First-principles data

gaseous ZrCl3Br, name: bromotrichlorozirconium by r2SCAN-D4//ωB97X-D3(BJ) (remark: not checked against measurements) => adiabatic ionization energy 10.63 eV, vertical electron affinity 0.99 eV, adiabatic electron affinity 1.56 eV, anion vertical detachment energy 2.08 eV
gas-phase reaction WCl5 + HF → WFCl4 + HCl by ωB97M(2)//PBE0-D3(BJ) (remark: spin-orbit coupling is treated only roughly) => reaction enthalpy at 298 K -14.2 kJ/mol
a-SiO2 (OH coverage 4.1 nm⁻²) after O-H(surf) + Ru(PhEt)(Et-chd)(g) → O-Ru(PhEt)(Et-chd·H)(surf), reaction Ru(PhEt)(Et-chd·H)* + H2 → RuH(PhEt)(Et-chd·H)* + H* (with that H on an atom that held the fragment), 1.45 nm² cell, gas at 10 Pa by transition-state theory on optB88-vdW//r2SCAN+rVV10 (remark: not checked against measurements; a lower path may exist; one patch of a glass that a learned potential made; other bonds change too; the precursor's own reaction is doubtful; the saddle may be that of another motion; the slab has a lower form; with estimated vibrations) => log10 of the rate constant of the reaction from the adsorbed state in s⁻¹ (250 °C) 4.9
gas-phase dissociation TaMeCl → TaCl + CH3 by PBE0-D3(BJ)//ωB97X-D3(BJ) (remark: not checked against measurements; includes a large, rough spin-orbit shift; a ground state's spin is unsure) => bond dissociation energy at 0 K 3.20 eV
amorphous Si3N4 surface terminated with 4.3 NH2 and 4.3 NH per nm², etch step (*N)3Si(NH2) + HF(g) + NH3(g) → (*N)3SiF + NH3(g) + NH3(g) (HF replacing NH2, with NH3 as the proton's relay), at the Si that starts bonded to N at 1.73, N at 1.73, N at 1.79 and N at 1.79 Å, whose 1.73 Å bond breaks, 1.16 nm² cell by HSE06-D3(BJ)//r2SCAN+rVV10 (remark: one patch of a glass that a learned potential made; one site of one small amorphous model; the surface is metastable, as it has a lower form) => computed gap of the thin slab with its surface states (before the step) 4.34 eV, highest occupied level of the slab (before the step, relative to vacuum) -5.17 eV, lowest unoccupied level of the slab (before the step, relative to vacuum) -0.83 eV
diffusion of the interstitial C along the coincidence interface of Al3Sc(111) with Ti-terminated TiN(111), matched at 1:4 surface cells, rotated by 0°, TiN strained by -3.4% and -3.4% by PBEsol (remark: the same calculation in r2SCAN missed its lab check; an idealized interface) => segregation energy from the same defect in bulk Al3Sc (negative if bound) -0.71 eV
breaking of the Si-O bond in a cluster model of SiO2, Si(OSiH3)2(OH)-OSiH3, on reaction with NH2O⁻ in the aqueous phase, 3 further explicit waters, etchant at 1 mol/L, associative path by ωB97M-V/C-PCM//B3LYP-D4 (remark: this method missed its lab check) => Gibbs energy of the reactant complex relative to the separated reactants (25 °C) -32.0 kJ/mol, Gibbs energy of the first transition state relative to the separated reactants (Si-O forms and 2 H transfers, 25 °C) 27.5 kJ/mol, Gibbs energy of the first intermediate relative to the separated reactants (adduct, 25 °C) -21.0 kJ/mol, Gibbs energy of the second transition state relative to the separated reactants (Si-O forms, 25 °C) 38.7 kJ/mol, Gibbs energy of the second intermediate relative to the separated reactants (adduct, 25 °C) 21.0 kJ/mol, Gibbs energy of the third transition state relative to the separated reactants (Si-O breaks and H transfer, 25 °C) 26.8 kJ/mol
C_3≡Si• defect near the interface of SiO2 on the polar faces of 4H-SiC, 0.8 Å into the 4H-SiC from interface 1, the Si face, (0001), of 4H-SiC against SiO2, total charge 0, reaction: Si• + H2O → Si-OH + H by RPBE (remark: one path at one site in one model; the released atom ends up bonded, not free; not checked against measurements) => energy of the initial state relative to the neutral dangling bond alone and H2O in the gas 0.18 eV, energy of the transition state relative to the neutral dangling bond alone and H2O in the gas 1.58 eV, energy of the final state relative to the neutral dangling bond alone and H2O in the gas -0.81 eV